Calculated properties

## CdCsAsSe3 in P21/c, No. 14
r2SCAN+rVV10 results
calculated energy band gap: 2.33 eV

## Na2Ta2P6O21 in P63/m, No. 176
r2SCAN results
calculated energy band gap: 4.08 eV